amorphous InGaZnO₄ surface at a coverage of 6.9 OH per nm², surface Ga atom (bonded to 4 O, and to N of the adsorbate; 1.1 Å below the adsorbate-free surface's top heavy atom) beside the adsorbed product of the step O-Ga(NMe2)2* + H2O → O-Ga(NMe2)(OH)* + HNMe2 (earlier: Ga(NMe2)3 monomer binds at O-H and loses NMe2 as HNMe2), 0.86 nm⁻² coverage by HSE06 ΔSCF on r2SCAN+rVV10 geometries (remark: its lab check passed, but had no case like this; one small patch, and a learned potential made the glass; the surface is metastable, as it has a lower form; the product may have lower forms) → XPS chemical shift of Ga 2p3/2 from the substrate component 0.30 eV
bare GaN(10-10), surface Ga atom (bonded to 3 N, and to W of the adsorbate; 0.1 Å above the adsorbate-free surface's top heavy atom) beside reacted W(CO)6 (split into C6O5W (on Ga and N) and O (on Ga)), coverage 1.01 per nm² by HSE06 ΔSCF on r2SCAN+rVV10 geometries (remark: its lab check passed, but had no case like this; other products may be lower) → XPS chemical shift of Ga 2p3/2 from the substrate component 0.73 eV
hydroxylated β-Ga2O3(010), with 5.8 terminal OH and 5.8 bridging OH per nm², surface Ga atom (bonded to 5 O, and to F of the adsorbate; 1.9 Å below the adsorbate-free surface's top heavy atom; Ga-O 1.88 to 2.07 Å, Ga-adsorbate F 2.14 Å) beside intact adsorbed MoF6, coverage 0.73 per nm² by r2SCAN ΔSCF on r2SCAN+rVV10 geometries (remark: its lab check passed, but had no case like this; at best metastable, as a reacted form is lower; a bond of the surface opens) → XPS chemical shift of Ga 2p3/2 from the substrate component 0.10 eV, ΔBE_initial(Ga 2p3/2) vs. substrate peak -0.12 eV, Ga 2p3/2 final-state shift vs. the substrate line 0.22 eV
bare (110) face of GaAs, surface Ga atom (bonded to 3 As, and to C of the adsorbate; 0.1 Å below the adsorbate-free surface's top heavy atom) beside reacted GaEt3 (split into C4H10Ga (on As) and C2H5 (on Ga)), 0.74 nm⁻² coverage by HSE06 ΔSCF on r2SCAN+rVV10 geometries (remark: its lab check passed, but had no case like this; other products may be lower) → XPS chemical shift of Ga 2p3/2 from the substrate component -0.41 eV
bare Co(0001), Ga atom (bonded to 3 C, and to 3 Co of the surface) of intact adsorbed GaEt3, coverage 1.19 per nm² by r2SCAN ΔSCF on r2SCAN+rVV10 geometries (remark: not checked against measurements; at best metastable, as a reacted form is lower) → ΔBE(Ga 2p3/2) + Φ(adsorbate-free surface), relative to Ga coordinated to 3 C in gaseous GaEt3 -2.11 eV, initial-state part of the Ga 2p3/2 shift (relative to Ga bonded to 3 C in gaseous GaEt3, after adding the adsorbate-free surface's work function) 0.70 eV, final-state (screening) part of the Ga 2p3/2 shift (relative to Ga bonded to 3 C in gaseous GaEt3, after adding the adsorbate-free surface's work function) -2.81 eV
bare Si₀.₅Ge₀.₅(100) in the p(2×2) buckled-dimer reconstruction, Ga atom (in C2H6Ga; bonded to 2 C, and to Ge of the surface) of reacted GaMe3 (split into C2H6Ga (on Ge) and CH3 (on Si)), 0.82 nm⁻² coverage by r2SCAN ΔSCF on r2SCAN+rVV10 geometries (remark: not checked against measurements; one random arrangement of the alloy; other products may be lower) → Ga 2p3/2 binding energy minus that of Ga bonded to 3 C in gaseous trimethylgallium -1.11 eV, initial-state component of the Ga 2p3/2 core-level shift (CLS) with respect to Ga bonded to 3 C in the free GaMe3 molecule 1.28 eV, final-state term of the Ga 2p3/2 CLS (total minus initial-state part) relative to Ga bonded to 3 C in gaseous GaMe3 -2.39 eV